Simulation summary

Task: estimate the r²SCAN result for Pd2InSe3 (P-3m1).
Answer: volume 21.2 Å³/atom

Q: What does HSE06 give for Hf3SnO8 (P-1)?
A: The theoretical band gap is 5.56 eV.

Task: estimate the vdW-DF-cx result for Ca7Sb3O2 (I4/mmm).
Answer: magnetic moment 0.00 μB/atom

Task: estimate the HSE06, with r²SCAN's spin-orbit correction and a shift set by hand result for Li8GeO6 (P63cm) (wavelength: 193, thickness: 2000, diameter: 50, bias: 3, gap: HSE06, bands: semilocal, shift: 0.75) (remark: with an input set by hand).
Answer: theoretical band gap in the photodiode 6.24 eV

Task: estimate the r²SCAN, for the best-conducting or the mean polarisation result for Mn3FeAl4 (P4/mmm) (remark: above a zero of ε1 at 2.17 eV that is too damped to count).
Answer: energy of the lowest plasmon for the best-conducting or the mean polarisation 17.53 eV

Q: What does strained cells' levels (r²SCAN, without spin-orbit coupling) give for Ca9Sn3O2 (P-3m1)?
A: The electrons' deformation potential is 2.8 eV.

Q: What does Boltzmann equation in the hybrid HSE06, with Zn's mass set to 24 give for wurtzite-derived zinc silicon nitride (temperature: 300, mass of: Zn, mass: 24.0)?
A: The share of the lattice thermal conductivity that is tunnelling between modes at 300 K by the Boltzmann equation in HSE06, with one element's mass changed is 0.37 %, the share of the heat-carrying phonons' scattering that is by four-phonon collisions at 300 K by the Boltzmann equation in HSE06, with one element's mass changed is 2.3 %, the free path beyond which half of the heat is carried at 300 K by the Boltzmann equation in HSE06, with one element's mass changed is 340.4 nm, the lattice thermal conductivity along a at 300 K by the Boltzmann equation in HSE06, with one element's mass changed is 76.11 W/(m K), the lattice thermal conductivity along b at 300 K by the Boltzmann equation in HSE06, with one element's mass changed is 79.08 W/(m K) and the lattice thermal conductivity along c at 300 K by the Boltzmann equation in HSE06, with one element's mass changed is 88.52 W/(m K).

Task: estimate the r²SCAN+rVV10 result for RhSbAs (P21/c).
Answer: shear modulus 83 GPa and Young's modulus 206 GPa